Calculations on a Mg_{Si}-C_{Si} pair in 4H-silicon carbide (P63mc) (4H polytype, charge +1, spin 3/2, on the hexagonal site of Si and the quasi-cubic site of Si, about Cs symmetry, nucleus: C with 3 Si at 1.86 Å and 1 Mg at 2.24 Å, 5.23 Å from the atom with the most spin) with r2SCAN on HSE06 geometries (remark: in a test radical the isotropic part was over 25% off the all-electron value) yield an A_iso(¹³C) of 22.3 MHz and a dipolar part of the ¹³C hyperfine interaction, (A∥ − A_iso)/2 of 11.7 MHz.
Calculations on Y_{C} in C (carbon) (Fd-3m) (charge +2, spin 3/2, about C3v symmetry, nucleus: C with 4 C at 1.52 to 1.54 Å, 3.62 Å from the atom with the most spin, mean of 3 alike) with r2SCAN on HSE06 geometries (remark: the ground state is unsure; in a test radical the isotropic part was over 25% off the all-electron value) yield an A_iso(¹³C) of 4.51 MHz and a dipolar part of the ¹³C hyperfine interaction, (A∥ − A_iso)/2 of 0.79 MHz.